Within BEEF-vdW, Al<sub>7</sub>Rh<sub>2</sub>Pt<sub>5</sub> (Cmmm, orthorhombic) is found to have a formation energy of -0.95 eV per atom. VRu2HfN4 (P3m1) was studied in r2SCAN meta-GGA, where its density of states within about 0.2 eV of the Fermi level equals 0.564 states/eV per atom. Within PBEsol+DMFT, CrMnSb2O8 (Cmmm) (+2.25% shear strain between [010] and [100]) is found to have a largest lasting moment of a d shell in the paramagnet of 3.881 μB and a largest instantaneous moment of a d shell of 3.953 μB. Within r2SCAN-L, Co<sub>4</sub>Mn<sub>2</sub>GeSb (P4/mmm, tetragonal) (remark: doubtful: it includes the strain energy of another functional's geometry) is found to have a formation energy of -0.19 eV per atom.